{"formula": "Ti3Ta3Al2C4", "sg": "P-3m1", "xc": "PET-MAD-S 1.6 (machine-learned potential)", "E_f [eV/atom]": -0.83}
{"formula": "PbS", "sg": "Cmcm", "xc": "rev-vdW-DF2", "remark": "doubtful", "CBM effective mass [m_0]": 0.17, "observed": "PbS (halite, Fm-3m): electron mass = 0.16 m_e (density-of-states)"}
{"formula": "ordered Ge₀.₇₅Si₁.₂₅C", "sg": "P3m1, No. 156", "xc": "rSCAN", "remark": "doubtful: it includes the strain energy of another functional's geometry", "E_f [eV/atom]": 0.78}
{"formula": "NiPt intermetallic", "sg": "R-3m, No. 166", "case": "uniaxial strain ε = -1.2% along [0001]", "xc": "GGA-PBEsol", "average lateral strain [%]": 0.317}
{"formula": "molybdenum(IV) sulfide", "case": "two-dimensional (2D) nanosheet", "xc": "GGA-PBE", "wavenumber of the lowest-lying optical phonon at the Brillouin zone centre (negative if imaginary) [cm-1]": 275.6}
{"formula": "titanium tin platinum sulfide TiSnPt₂S₈", "sg": "C2/m, No. 12", "case": "(001) biaxial strain, ε = +1.2%", "xc": "GGA-PBE", "calculated E_gap [eV]": 0.36}
{"formula": "lanthanum scandium lutetium oxide La₂ScLuO₆", "sg": "P3m1, No. 156", "xc": "SevenNet-0 (machine-learned potential)", "remark": "without LO-TO splitting", "highest phonon wavenumber at q = 0 (without LO–TO splitting) [cm-1]": 642}
{"formula": "MoSeTe", "sg": "R3m, No. 160", "xc": "PBE+D3(BJ)", "lattice parameter along the a axis [angstrom]": 3.390, "lattice constant c [angstrom]": 19.68, "ρ [g/cm^3]": 7.697, "average nearest-neighbour interatomic distance [angstrom]": 2.594}